[r2SCAN+rVV10] amorphous Al2O3 with 7.2 OH/nm², reaction [CH3O3S]* + MoCl5 → Cl* + [CH3O3S]MoCl4 at a full inhibitor layer of methanesulfonic acid (bound by MeSO3H + OH* → CH3SO3* + H2O; 3.6 per nm²), less one molecule per cell,, 1.11 nm² cell (remark: not checked against measurements; from a constrained structure, not a true saddle; one patch of a glass that a learned potential made; the slab has a lower form): transition-state energy (relative to the separated reactants) = -0.14 eV, activation barrier (from the adsorbed state) = 0.99 eV
[HSE06 hybrid DFT] F occupying the oxygen site in amorphous 2:1:1 In-Ga-Zn oxide, at an O site originally bonded to Zn at 1.91 Å, Zn at 1.95 Å, In at 2.18 Å, In at 2.28 Å, Fermi level at the conduction band minimum, against ½F2 and ½O2 (remark: a learned potential made the glass; not checked against measurements; one site in one model): formation energy (charge +1) = -0.93 eV
[DLPNO-CCSD(T)/CBS//B3LYP-D4 plus ωB97M-V/SMD solvation with no outer waters and a literature proton hydration energy] the aqueous equilibrium [SbF(OH)2(H2O)] ⇌ [SbF(OH)3]⁻ + H⁺ (remark: the same calculation in ωB97M-V/SMD missed its lab check; the method's mean absolute error on like measurements is 4.4 log units): pKa at 25 °C = 11.2
[PBE0-D3(BJ)//ωB97X-D3(BJ)] gas-phase dissociation Et2O → CH3CH2OCH2CH2 + H, parent molecule: diethyl ether (remark: not checked against measurements): bond dissociation energy at 0 K = 4.17 eV
[r2SCAN+rVV10//rev-vdW-DF2] the reaction AlHF* → AlF* + H* on Al-terminated Al3Ti(110) (remark: the same calculation in rev-vdW-DF2 missed its lab check): activation barrier from the adsorbed reactant = 0.47 eV
[ωB97M-V//ωB97X-D3(BJ)] bond cleavage in gaseous HSO2⁻ yielding S(O)H⁻ and a neutral O atom (remark: not checked against measurements): dissociation energy at 0 K = 5.08 eV
[r2SCAN + T-matrix and Boltzmann transport] rutile SnO2 (P42/mnm), phosphorus substituting for tin, charge +1, no free-carrier scattering, 1e20 defects/cm³, averaged over directions (remark: this method missed its lab check on dopants that give free carriers; the defect's scattering is probably a little low): reduction of the lattice thermal conductivity at 300 K = 24 %, added thermal resistivity at 300 K = 6.6 m K/kW
[B2GP-PLYP-D3(BJ)//ωB97X-D3(BJ)] gas-phase electron-impact dissociative ionization ZrCl3(NCO) + e⁻ → Cl⁺ + ZrCl2(NCO) + 2e⁻ (remark: not checked against measurements): thermochemical threshold energy at 0 K = 17.88 eV
[r2SCAN+rVV10] clean TiN(100), reaction NMe3 → C3H8N* + H* (by C-H scission, with the H going to the surface's N; NMe3 = trimethylamine), 1.16 nm² cell (remark: not checked against measurements): reaction energy (from the separated reactants to the adsorbed products) = 0.30 eV
[transition-state theory on r2SCAN+rVV10] amorphous SiO2 with 4.1 OH/nm², reaction O-H* + MoF6 → O-MoF5* + HF at a full inhibitor layer of acetylacetone (enol) (bound by Hacac → C5H7O2* + H*; 0.7 per nm²), 1.45 nm² cell, gas at 10 Pa (remark: not checked against measurements; one patch of a glass that a learned potential made; the slab has a lower form; with estimated vibrations): log10 of the rate constant of desorption of the gaseous product in s⁻¹ (400 °C) = 12.6, log10 of the reaction probability per collision (400 °C) = -3.4
[r2SCAN+rVV10] hydrogenated amorphous silicon carbonitride (SiCN:H) with 39% H (modelled as Si36N22C28H54), reaction Si-CH3 + H2S → Si-SH + CH4 of one molecule with one Si-CH3 bond, at one 1.85 Å bond picked as typical, with the attacked Si bonded to 1 H, 2 N and 1 C, and the leaving C to 3 H and 1 Si at angles of 110°, 111° and 111° to the bond, at the transition state (remark: the glass is a bond-switching model): Bader charge of the attacked Si = 2.88 e, Bader charge of the leaving C = -0.45 e, Bader charge of the molecule's S = -0.51 e, Bader charge of the transferred H = 0.00 e
[PBE0-D3(BJ)/SMD//B3LYP-D4] aqueous cleavage of the Si-O bond of Si(CH2SiH3)(OH)2-OSiH3 (a cluster model of a low-k film or a silane's monolayer) by acid hydrolysis with H3O⁺, 3 further explicit waters, etchant at 1 mol/L, associative path (remark: this method missed its lab check; probably too high, as the hydronium must stay beside the bond): Gibbs energy barrier at 25 °C (largest rise from the reactants or any minimum reached first) = 100.2 kJ/mol, log10 of the Eyring rate per bond in s⁻¹ (25 °C, 1 mol/L of etchant) = -4.8
[transition-state theory on rev-vdW-DF2//r2SCAN+rVV10] clean NiAl(110), reaction MoCl5 → MoCl4* + Cl*, 0.92 nm² cell, gas at 10 Pa (remark: this method missed its lab check on sticking probabilities; a higher saddle may lie on the way; an upper limit; no saddle was found): log10 of the net rate per site in s⁻¹, ignoring competing reactions (150 °C) = 4.2, log10 of the net rate per site in s⁻¹, ignoring competing reactions (250 °C) = 4.1, log10 of the net rate per site in s⁻¹, ignoring competing reactions (350 °C) = 4.1, log10 of the net rate per site in s⁻¹, ignoring competing reactions (450 °C) = 4.1
[RPBE//rev-vdW-DF2] elementary step HN(CH3)2* + * → CH3NHCH2* + H* on W(110): activation barrier from the adsorbed reactant = 0.74 eV, energy of the transition state relative to the gas-phase reactant = 0.18 eV
[RPBE//r2SCAN+rVV10] otherwise H-covered Si(001)-2×1 with rebonded SB steps, reaction BH3(g) → BH2* + H* (dissociative adsorption) at two neighbouring rebonded atoms at a step's foot (bare Ge and bare Ge), 4.73 nm² cell (remark: r2SCAN+rVV10 missed its lab check on barriers; a higher saddle may lie on the way; the saddle covers only a later part of the step): activation barrier (from the start of the path) = 0.07 eV, transition-state energy (relative to the separated reactants) = -0.99 eV, reverse barrier = 0.37 eV
[LAK ΔSCF on r2SCAN geometries] amorphous InGaZnO4 of low density (5.53 g/cm³), O atom (neighbours Ga at 1.83 Å (which has 4 O), Zn at 1.91 Å (4 O), In at 2.13 Å (5 O); 3.3 Å from the defect) at an O vacancy holding one H (charge -1; as H on metal; the missing O was bonded to 1 Ga and 2 Zn; nearest metals Ga at 1.6 Å, Zn at 2.4 Å, Zn at 2.8 Å, Zn at 3.3 Å and Ga at 3.3 Å) (remark: not checked against measurements; a learned potential made the glass; metals trap two of the electrons, and in HSE06 such forms are almost never as stable as charge +1; without the cell's charged background, about 0.2 eV higher per unit of positive charge): core-level O 1s binding-energy shift (relative to its element's mean in the defect-free film) = -0.54 eV